- CuBiCs₂Br₆ (Cm, no. 8): r2SCAN meta-GGA ΔH_f -1.27 eV per atom
- PdAgH (P4/mmm), element: H: a learned potential, harmonic, on a structure that the potential relaxed and DFT didn't minimum optical mode frequency at Γ from a machine-learning force field (MLFF, imaginary modes negative) 97 cm⁻¹, highest Γ-point phonon frequency without LO-TO splitting (machine-learning potential) 728 cm⁻¹, minimum phonon frequency over cell-doubling q-points with a machine-learned interatomic potential (negative values denote imaginary frequencies) 49 cm⁻¹, largest imaginary phonon frequency from a machine-learning potential (given as negative, 0 if none) 0 cm⁻¹, maximum phonon frequency (machine-learning potential) 728 cm⁻¹, average phonon frequency from a machine-learning interatomic potential 259 cm⁻¹
- WSi₂N₄ (R3m, no. 160): r2SCAN meta-GGA average volume per atom 10.6 Å^3/atom
- HgK₄As₂ (R3̄m, no. 166): r²SCAN with spin-orbit coupling r2SCAN+SOC band gap 1.13 eV, topologically nontrivial band gap (r2SCAN) 0.00 eV
- ThLa₂O₄Te (P4/nmm, no. 129): r2SCAN meta-GGA ΔH_f -3.62 eV per atom
- InKS₂ (R3̄m, no. 166): r²SCAN, of the electrons alone, at long wavelengths RI 2.242, Δn 0.320
- BiTi2NCl2 (P-3m1): r²SCAN, for the best-conducting or the mean polarisation lowest plasmon energy ħω_p (highest-conductivity or averaged polarization) 2.61 eV
- BiGdS₃ (R3c, no. 161): r²SCAN+rVV10 computed smallest direct band-gap energy E_g,dir 2.02 eV
- RuMgSb (P4/nmm, no. 129): r²SCAN, quasi-harmonic to first order r²SCAN orientation-averaged coefficient of linear thermal expansion at room temperature 9.7 ppm/K, r²SCAN mean coefficient of linear thermal expansion (CLTE) between 300 and 1000 K 10.3 ppm/K, average Grüneisen parameter at room temperature (r2SCAN) 1.38, thermal pressure coefficient αK_T at room temperature calculated with r²SCAN 2.76 MPa/K
- ZrOSe (R3̄m, no. 166): r2SCAN meta-GGA electronic dielectric permittivity ε_el (r2SCAN meta-GGA) 7.56
- Hg₂Na₃Rb (P6/mmm, no. 191): r2SCAN meta-GGA crystal density 4.47 g/cm3, atomization energy per atom 0.96 eV per atom, total DOS at the Fermi energy 0.556 per eV per atom
- Ga₁₁InB₄O₂₄ (Pm, no. 6): r2SCAN meta-GGA magnetic moment 0.00 μB per atom